DFT results

Crystal; Space group; Method; Volume [A^3/atom]
MnGaB; Cmmm; MACE-MPA-0 (machine-learned potential); 11.0
SiGe3C4; Amm2; N12; 11.8
Hf₂ZrS₆; P-31m, No. 162; SevenNet-0+D3(BJ) (machine-learned potential); 21.6
SnAg₄Sc₅; P4/mmm, No. 123; PET-MAD-S 1.6 (machine-learned potential); 20.5